Simulation summary

[BEEF-vdW] W3MoSi8 (space group P4/mmm): density of states N(E) averaged over approximately EF ± 0.4 eV = 0.127 states/eV per atom
[HSE] BaCaSn (space group Pnma), (001) surface, 14.3 Å film: calculated bandgap energy = 0.7 eV
[r²SCAN+rVV10] wolframite-type GaO4Ta, Zn-for-Ta substitution, 1 in 4: total spin magnetic moment of the cell = 3 μB, highest spin magnetic moment among all atomic sites = 0.756 μB
[r²SCAN+rVV10] As3Ca2Rh4Ti (space group P-4m2, No. 115), Pb-for-As substitution (4-fold site), 1 in 9: ΔE_sub = 1.8 eV
[HISS+SOC] Au2CsF7 (space group C2/c, No. 15), (001) slab, 6.3 Å film: IP = 9.8 eV
[HSE] C14 TiZn2, Ga-for-Zn substitution (12-fold site), 1 in 24: ΔE_sub = -0.4 eV
[r²SCAN] HgISbTe (space group Cm, No. 8): enthalpy of formation = -0.3 eV per atom
[GGA-PBEsol] CoNiRu2 (space group P-6m2, No. 187), (11-20) slab, 3.9 Å film: density of states N(E) averaged over approximately EF ± 0.2 eV = 1.506 states/eV per atom, spin polarization P close to the Fermi level = -9.76 %, highest spin magnetic moment among all atomic sites = 1.724 μB
[r²SCAN] AgF6V (space group C2/m, No. 12), neutral Ag-site vacancy, 32-atom cell, from the pure elements (remark: doubtful: it includes the strain energy of another functional's geometry): defect formation energy = 2.0 eV
[r²SCAN] Y2CI2, sheet: lattice parameter a = 3.877 Å, z_max − z_min of the atomic positions = 6.933 Å
[r²SCAN] Al4Ni5Sc (space group P4/mmm, No. 123), Mn-for-Ni substitution (14-fold site), 1 in 20: ΔE_sub = 1.2 eV
[r²SCAN] CaZn2Sn2 (space group P4/nmm): lattice parameter a = 4.540 Å, cell length c = 11.31 Å
[r²SCAN] CaCu2Ge2Sc (space group P-3m1, No. 164), (11-20) slab, 4.2 Å film: calculated bandgap energy = 0.0 eV
[vdW-DF] Ba2CaCdSe8Ti2 (space group Pm, No. 6) (remark: doubtful: it includes the strain energy of another functional's geometry): ΔH_mix relative to BaCdTiSe4 (P21/m) and BaCaTiSe4 (P21/m) = 12.93 meV per atom
[r²SCAN+rVV10] Ti2SnPtS8 (space group P3m1), neutral Pt-on-Ti antisite (site 1 of 2), 36-atom cell: average outward breathing displacement of the defect's nearest neighbours = -0.029 Å, maximum host-atom displacement = 0.033 Å
[HSE] H6IrK2Na (space group Fm-3m, No. 225): enthalpy of formation = -0.4 eV per atom
[OFR2] SbTi5 (space group Cmmm, No. 65): density of states N(E) averaged over approximately EF ± 0.2 eV = 1.143 states/eV per atom
[SG4] Ga2PdPtZr2 (space group P-6m2, No. 187), neutral Pt-on-Zr antisite defect, 36-atom cell, from the pure elements (remark: doubtful: it includes the strain energy of another functional's geometry): defect formation energy = 1.2 eV
[DFT-LDA] MnPtSe2S2 (space group P2/m) (remark: not the ground state): total magnetic moment per atom = 0.5 μB/atom
[r²SCAN] CoCuMn2Zn4 (space group Pmmm, No. 47): total magnetic moment per atom = 1.0 μB/atom
[r²SCAN] Cu2MnS4Si (space group I-42m, No. 121), (100) slab, 5.3 Å film: total magnetic moment per atom = 0.6 μB/atom
[HSE] Li3NbO4 (space group I-43m, No. 217), Hf-for-Nb substitution, 1 in 4: calculated largest gap near EF = 4.928 eV, calculated occupied-unoccupied gap = 0.000 eV, total spin magnetic moment of the cell = 1 μB, highest spin magnetic moment among all atomic sites = 0.217 μB
[HSE] AsIn5P2Sb2 (space group Imm2, No. 44), (100) slab, 6.5 Å film: E_vac − E_CBM = 4.3 eV
[HSE] YInO3 (space group Pnma), Ga substituting for In, 1 in 8: ΔE_sub = -0.8 eV
[DFT-LDA] Al3CoSn2Y3 (space group P-62m, No. 189), (10-10) slab, 6.2 Å film (remark: doubtful): density of states N(E) averaged over approximately EF ± 0.2 eV = 0.785 states/eV per atom
[PET-MAD-S 1.6 (machine-learned potential)] Mo2NbTa2W2 (space group Amm2, No. 38): modulus of rigidity (Hill average) = 78.53 GPa, Hill-averaged Young's modulus = 204.6 GPa, frequency of the highest optical mode at Γ in the computed cell = 216.7 cm-1, ΔH_mix relative to Ta3W2Mo2 (Fmmm) and Nb3W2Mo2 (Fmmm) = -0.953 meV per atom, Poisson's ratio (Voigt–Reuss–Hill average) = 0.302, aggregate compressional wave velocity VP = 4.389 km s⁻¹
[r²SCAN] Sc3InC (space group R-3m), Ge substituting for In, 1 in 7: density of states N(E) averaged over approximately EF ± 0.4 eV = 0.236 states/eV per atom
[sX-LDA] Co2MoSi3 (space group R3m): calculated largest gap near EF = 0.397 eV, calculated occupied-unoccupied gap = 0.397 eV
[GGA-PBEsol] CoGe2In3Sc3 (space group P-62m, No. 189), (10-10) slab, 6.1 Å film: calculated bandgap energy = 0.0 eV
[r²SCAN] Hf4N4TiV (space group Cm, No. 8): S-wave velocity of the polycrystalline material = 3.490 km s⁻¹, θD from elastic constants = 493.5 K
[r²SCAN] Zr2TiNbN4 (space group P-6m2), (11-20) surface, 6.1 Å film: γ_surf = 2.4 J m⁻²
[HSE] Br3Cs (space group R-3m, No. 166), (11-20) slab, 9.6 Å film: E_vac − E_CBM = 4.0 eV